Calculated properties

rhombohedral Ca3Cu7Mg2 in R-3m by r2SCAN => cell volume per atom 17.6 Å³ per atom
MgHfPt2Bi2 in I-42d by PET-OMat-S (machine-learned potential) => cell volume per atom 23.4 Å³ per atom